Computed values

Co₄Ga₅Rh (space group P4/mmm), +1% [001] uniaxial strain / DFT-PBEsol / length of lattice vector a 2.876 Å / unit-cell edge length c 14.37 Å / calculated density 9.602 g cm⁻³ / nearest-neighbor distance averaged over all atoms 2.477 Å / minimum first-shell distance around Ga 2.461 Å / maximum first-shell bond length around gallium 3.161 Å
CCrMoN (space group P3m1), (0001) in-plane biaxial strain of +2% / DFT-PBEsol / length of lattice vector a 2.837 Å / unit-cell edge length c 5.351 Å / calculated density 7.743 g cm⁻³ / nearest-neighbor distance averaged over all atoms 2.085 Å / minimum first-shell distance around N 2.068 Å / maximum first-shell bond length around nitrogen 2.168 Å
Br₃I₃P₂ (space group P-6), under an applied pressure of 3 GPa / r2SCAN+D3(BJ) / length of lattice vector a 6.619 Å / unit-cell edge length c 6.154 Å / calculated density 4.852 g cm⁻³ / nearest-neighbor distance averaged over all atoms 2.422 Å / mean P-site bond distance (CN = 3) 2.422 Å
O₄PtTi (space group Imm2) / rev-vdW-DF2 / length of lattice vector a 6.486 Å / unit-cell parameter b 6.523 Å / unit-cell edge length c 12.30 Å / calculated density 7.838 g cm⁻³ / nearest-neighbor distance averaged over all atoms 1.964 Å / d_min(Pt–any atom) 1.997 Å
C4H12Br4FeP (space group F-43m) / r2SCAN+D3(BJ) / length of lattice vector a 11.00 Å / calculated density 2.330 g cm⁻³ / nearest-neighbor distance averaged over all atoms 1.407 Å / minimum first-shell distance around C 1.090 Å / maximum first-shell bond length around carbon 1.090 Å
rock-salt HgTe (space group Fm-3m), at 3 GPa / DFT-r2SCAN / length of lattice vector a 5.997 Å / calculated density 10.11 g cm⁻³ / nearest-neighbor distance averaged over all atoms 2.999 Å / minimum first-shell distance around Hg 2.999 Å / maximum first-shell bond length around mercury 2.999 Å / relative volume change -4.841 % [experiment: HgTe (F-43m) at ambient pressure: density 8.17 g/cm³]
carbon dioxide (space group P4₂/mnm), starting from the P41212 structure / HSE06+D3 (remark: doubtful: two programs disagree under rVV10) / length of lattice vector a 4.343 Å
Cl₄Cu₄I₂KRb (space group Pm), (100) in-plane biaxial strain of +3% / DFT-HSE06 / length of lattice vector a 7.168 Å / unit-cell parameter b 5.617 Å / unit-cell edge length c 9.307 Å / calculated density 3.721 g cm⁻³ / nearest-neighbor distance averaged over all atoms 2.564 Å / minimum first-shell distance around Cu 2.381 Å